First-principles data

Sr2Zr3O8 (C2/m), vacant Sr site
functional: r²SCAN with HSE06 band edges
no-phonon line energy for electron trapping by the defect in charge state -1: 3.97 eV
dFC (electron capture, initial charge state -1): 1.51 eV
average phonon energy for electron capture in charge state -1: 54 meV
lower limit on the Huang–Rhys factor for electron capture by a center of charge -1: 28.1
classical CC-diagram barrier to nonradiative electron trapping by a defect of charge -1: 1.00 eV
luminescence peak if a centre of charge -1 captures an electron radiatively: 2.46 eV

cubic CaF2, Na incorporated on the Ca sublattice neighboring a vacant Ca site
functional: HSE06
remark: the host may rearrange around Na_Ca–v_Ca(0); the host may rearrange around v_Ca(0)
binding energy Eb for Na_Ca⁰ + Va_Ca⁰ -> (Na_Ca-Va_Ca)⁰ (positive = bound): 0.99 eV

Al2(CN2)3 (R-3c), (11-20) surface, ending in CN4 over 2 C, from the bulk band edges
functional: r2SCAN
E_vac − E_CBM: 4.28 eV

Nb4O5 (P42/nmc), (1 0 0) surface, NbO2-terminated, with Nb2O beneath
functional: r2SCAN
Δz of surface Nb (positive away from the slab center): -0.03 angstrom
Δz of surface O (positive away from the slab center): 0.11 angstrom

cubic BAs (F-43m), Si on As's site next to interstitial H
functional: HSE06
defect magnetic moment μ in the q = 0 state: 0 Bohr magnetons
defect magnetic moment μ in the q = -2 state: 0 Bohr magnetons

6H-BaRuO3 (P63/mmc), (10-10) surface, terminated by a half layer of Ba2Ru2, with O beneath
functional: r2SCAN
surface energy γ: 1.09 J m-2

HfZrO4 (Pc), La incorporated on the Zr sublattice neighboring Sc incorporated on the Hf sublattice, an ordered alloy
functional: PBE0
binding energy Eb for La_Zr⁰ + Sc_Hf⁰ -> (La_Zr-Sc_Hf)⁰ (positive = bound): 1.00 eV
binding energy Eb for La_Zr⁻ + Sc_Hf⁻ -> (La_Zr-Sc_Hf)²⁻ (positive = bound): -0.10 eV

TbH2Br (R-3m), (0001) surface, Br-terminated, with Tb beneath
functional: r²SCAN+rVV10
remark: 4f levels left out
calculated forbidden gap width at the crystal surface: 1.99 eV